hydroxylated β-Ga2O3(010), with 5.8 terminal OH and 5.8 bridging OH per nm², C atom (in CH2Ga; bonded to 2 H and Ga, and to Ga of the surface) of the adsorbed product of the step O-GaMe2* → O-Ga(CH2)* + CH4 (earlier: GaMe3 binds at O-H and loses Me as CH4), coverage 0.73 per nm²; r²SCAN on r²SCAN+rVV10 geometries (remark: the product may have lower forms); ground-state QTAIM charge of C: -0.71 e; final-state Bader charge of C, including the core-hole charge: -1.30 e; adsorbate Bader electron gain in the core-hole state (overstates charge transfer): 0.45
reaction Ru(C6H6)* → Ru(cyclo[CCHCHCHCHCH])* + H* on Ru/Si-terminated CsCl-type RuSi(110) precovered with 14.4 Si per nm², 0.97 nm² cell; RPBE//rev-vdW-DF2 (remark: this method puts whole depositions too far uphill; the surface itself rearranges); ΔrE for separately adsorbed species: 0.61 eV
amorphous phase of In-Ga-Zn-O with 3:2:1 cation stoichiometry, O atom (bonded to 3 In and 1 Ga at 1.96 to 2.24 Å), defect-free, quenched sample 7; r²SCAN with semicore states (remark: such values missed their lab check; a learned potential made the glass); ¹⁷O C_Q: -1.17 MHz
the gas-phase addition WO2Cl2 + HBr → WO(OH)BrCl2; PBE0-D3(BJ)//ωB97X-D3(BJ) (remark: not checked against measurements); enthalpy change of the reaction at 298 K: -43.0 kJ/mol